First-principles data

Au<sub>2</sub>In<sub>2</sub>SnSb (R3m) / DFT (PBEsol) / in-plane ρλ product 14.07 10⁻¹⁶ Ω m² / c-axis resistivity–mean free path product 15.28 10⁻¹⁶ Ω m² / Poisson's ratio ν<sub>H</sub> in the Hill approximation 0.430 / longitudinal wave velocity of the polycrystalline aggregate 3.037 km s⁻¹ / v<sub>t</sub> (polycrystal) 1.067 km s⁻¹ / Debye characteristic temperature from elastic data 124.7 K
RuRh<sub>3</sub> (I4/mmm) / r2SCAN meta-GGA / in-plane ρλ product 3.769 10⁻¹⁶ Ω m² / c-axis resistivity–mean free path product 4.302 10⁻¹⁶ Ω m²
La2Ni2GeP (P-6m2) / DFT (PBEsol) / in-plane ρλ product 18.04 10⁻¹⁶ Ω m² / c-axis resistivity–mean free path product 66.24 10⁻¹⁶ Ω m² / Poisson's ratio ν<sub>H</sub> in the Hill approximation 0.332 / longitudinal wave velocity of the polycrystalline aggregate 4.758 km s⁻¹ / v<sub>t</sub> (polycrystal) 2.388 km s⁻¹ / Debye characteristic temperature from elastic data 296.2 K
LaCuAlSi<sub>2</sub> (I4mm) / DFT (PBEsol) / in-plane ρλ product 14.00 10⁻¹⁶ Ω m² / c-axis resistivity–mean free path product 41.82 10⁻¹⁶ Ω m² / Poisson's ratio ν<sub>H</sub> in the Hill approximation 0.266 / longitudinal wave velocity of the polycrystalline aggregate 5.640 km s⁻¹ / v<sub>t</sub> (polycrystal) 3.184 km s⁻¹ / Debye characteristic temperature from elastic data 402.9 K